First-principles data

1. I5 In1 Pb2 (space group Fmmm), neutral I antisite on the Pb site (I_{Pb}) (site 2 of 2), 32-atom simulation cell: HSE calculated gap between the highest occupied and lowest unoccupied levels 0.000 eV
2. M-carbon (C) (space group C2/m), neutral single vacancy (V_{C}) (site 3 of 4), vs. pure elements, 32 atoms/cell: AM05 (remark: doubtful: it includes the strain energy of another functional's geometry) formation enthalpy 6.00 eV
3. NbW2S3Se3 (space group P3m1), Sb substituting for Nb, 1 in 4: rVV10 substitution energy E_sub 4.36 eV
4. TaIrCoAl (space group P4mm), neutral Co-on-Ta antisite, 32-atom cell, from the pure elements: AM05 (remark: doubtful: it includes the strain energy of another functional's geometry) formation enthalpy 0.65 eV
5. Ge2 Si3 Sn2 (space group Cm), neutral Sn vacancy (V_{Sn}) (next to 3 Ge and 1 Sn), 42-atom simulation cell: r²SCAN mean radial displacement of the defect's first coordination shell (positive outward) -0.565 Å, maximum atomic displacement in the host lattice 0.616 Å
6. Hf1 Ni8 Y3 (space group R3m), neutral Y vacancy (V_{Y}) (next to 3 Hf, 12 Ni and 1 Y), vs. pure elements, 36 atoms/cell: MACE-MPA-0 (machine-learned potential) formation enthalpy 0.38 eV
7. WSn3S4Se4 (space group R3m), Cl substituting for S (next to 3 Sn), 1 in 8: r2SCAN+SOC (remark: doubtful: the average over energy may be far from the value at the Fermi level itself, and can even change the other way) D(E) averaged from about 0.4 eV below to about 0.4 eV above EF 0.327 states/eV per atom
8. Au1 Bi1 O6 Sr2 (space group C2/m), neutral Bi interstitial (Biᵢ), 50-atom simulation cell: DSH (remark: doubtful) calculated max. energy gap near EF 1.779 eV
9. Ca2 P1 Pt1 (010) (space group Amm2), t_film = 6.4 Å: r²SCAN work function Φ 3.57 eV
10. Al1 Cl1 O1, neutral Cl vacancy (V_{Cl}) in a sheet, 24-atom simulation cell: MS2 (remark: doubtful) IP 6.06 eV
11. Br1 Ca1 I2 Rb1 (010) (space group P2₁/m), t_film = 6.9 Å: PBEsol+D3(BJ) electron affinity 2.44 eV
12. Mn4 Ti1 W1 (space group F4̄3m): r²SCAN D(E) averaged from about 0.4 eV below to about 0.4 eV above EF 1.326 states/eV per atom
13. U2AsN2 (space group P-3m1): LDA (remark: doubtful) average volume per atom 16.0 Å³/atom
14. In1 N4 Sc2 Y1 (space group P2/m): PET-OMat-S+D3(BJ) (machine-learned potential) formation energy from the elements -1.48 eV/atom
15. Au1 Mn4 N2 Ni1 (112̄0) (space group P6̄m2), t_film = 5.6 Å: GGA-PBEsol surface energy σ 2.02 J/m^2
16. PdAu2In6 (space group Immm): SG4 (remark: doubtful: it includes the strain energy of another functional's geometry) formation energy from the elements -0.28 eV/atom
17. Al1 Ga4 Sb5 (space group F222): GGA-PBEsol D(E) averaged from about 0.4 eV below to about 0.4 eV above EF 0.396 states/eV per atom
18. Ni1 S6 Ti3 (space group P3̄1c), Ti-site Hf (Hf_{Ti}) (site 2 of 2), site fraction 1/12: r²SCAN unit-cell edge length a 5.911 Å, unit-cell parameter c 11.31 Å, average distance from the dopant site to its 6 nearest neighbors 2.505 Å, change in cell volume per atom 1.192 %
19. O1 Ti1 (space group Pm): mBEEF D(E) averaged from about 0.4 eV below to about 0.4 eV above EF 0.222 states/eV per atom
20. Ca1 F5 Mn1 (space group C2/c), Mn-site Mg (Mg_{Mn}), site fraction 1/4: HSE (remark: not the ground state; doubtful) calculated max. energy gap near EF 1.536 eV
21. Sc5Al3 (space group P4/mmm), (110) surface, 8.8 Å film: HSE (remark: doubtful: it includes the strain energy of another functional's geometry) surface energy σ 1.30 J/m^2
22. Hg2 S3 Zn1 (100) (space group Cmc2₁), t_film = 6.0 Å: r2SCAN+D3(BJ) electron affinity 4.08 eV
23. Rb2ReI6 (space group Fm-3m): HSE12 (remark: not the ground state) total magnetic moment per atom 0.33 Bohr magnetons per atom
24. Co1 Hf1 Ru1 Sc1 (space group P4mm): r²SCAN min. optical phonon freq. at Γ (imag. as negative) 116.1 cm-1